1. gaseous AlH(NHtBu), name: (tert-butylamido)hydridoaluminium: ωB97M-V//ωB97X-D3(BJ) Al 3p AO contribution to the ionized MO (vertical ionization) 42 %, Al 3s AO contribution to the ionized MO (vertical ionization) 32 %, H 1s AO contribution to the ionized MO (vertical ionization) 14 %, proportion of the orbital vacated on vertical ionisation lying outside the occupied shells of the free atoms 7 %, RMS radius of the vertically ionized orbital 1.7 Å